Simulation summary

At the HSE06 level, ZrIn$_{2}$Ga in I4/mmm (external pressure of 1.5 GPa) shows a volume of 20.3 Å³ per atom.